Computed values

1. orthorhombic TiZrTa2N4 (space group Pmm2): MACE-MPA-0 (machine-learned potential) V/N 11 Å3/atom
2. orthorhombic LaPtNi (space group Imma): PET-OMat-S (machine-learned potential) V/N 19 Å3/atom